Computed values

Compound	Symmetry	System	observed	Theory	Remark	Result
Ti4RuPtSi4	C2/m	-	-	r2SCAN	-	average volume per atom 14.8 A^3/atom
GeTe$_2$	No. 43	(001) biaxial strain, ε = +1.5%	-	PBEsol	without LO-TO splitting	highest Γ-point phonon frequency 248 1/cm
InGa3P3Sb	R3m	-	-	GFN1-xTB (tight binding)	-	elastic constant C$_{44}$ 26.86 GPa; ν$_{VRH}$ 0.318; Vickers hardness H$_V$ from an empirical formula 4.228 GPa; longitudinal wave velocity of the polycrystalline aggregate 4.785 km s⁻¹; shear sound speed (polycrystalline) 2.471 km s⁻¹; Θ$_D$ (elastic) 284.1 K
Ti$_6$Si$_2$P	No. 189	-	-	PET-OMat-S (machine-learned potential)	-	average volume per atom 15.4 A^3/atom
NbMnRuIr	No. 216	(111) biaxial strain, ε = +1%	-	r2SCAN	-	a-axis lattice constant 6.248 Å; ρ 12.01 g/cm3; nearest-neighbor distance averaged over all atoms 2.673 Å; shortest center-to-vertex distance in the Ir coordination polyhedron 2.676 Å; largest Ir–ligand distance in the first coordination shell 2.715 Å; lattice strain perpendicular to the (111) planes -0.699 %
CuIn$_3$P$_2$S$_2$	No. 115	-	-	LDA	doubtful: the gap is so narrow that the bands may be crossed or inverted	computed lowest direct band-gap energy E$_{dir}$ 0.138 eV
TlSe-type InGaTe$_2$	-	-	-	rev-vdW-DF2	-	computed band gap 0.00 eV
TiSnTe$_6$	No. 6	-	-	rVV10	-	ρ 6.198 g/cm3; nearest-neighbor distance averaged over all atoms 2.873 Å; a-axis lattice constant 6.090 Å; b-axis length 3.834 Å; lattice parameter c 10.70 Å; lattice angle β of the conventional cell 90.10 deg
LaZnSi$_3$	No. 119	-	-	PBEsol	-	frequency of the lowest Γ-point optical mode (negative values denote imaginary frequencies) 93.36 1/cm
In$_2$S$_3$	No. 12	-	In2S3 (β, I41/amd): smallest direct gap 2.03 eV (300 K, optical)	LDA	-	computed lowest direct band-gap energy E$_{dir}$ 0.935 eV
Zn$_4$Ag$_4$Ge	No. 139	-	-	PBEsol	-	bulk modulus 103 GPa
Ga$_2$Al$_4$PNAs$_4$	No. 8	+4.5% shear deformation between [001] and [010]	-	LDA	-	computed lowest direct band-gap energy E$_{dir}$ 0.319 eV